DFT (r2SCAN) predicts that Ga migration by the vacancy mechanism in Ni2Si (Pnma) (on Ni's site, paired with a vacancy of Ni, axes b < a < c, rich limits set by the pure elements or spontaneous vacancies, ignoring other compounds) (remark: this method missed its lab check; diffusion in real samples may be far faster) has an activation energy of diffusion with equilibrium vacancies, Ni-rich of 2.16 eV and an activation energy of diffusion with equilibrium vacancies, Si-rich of 1.37 eV.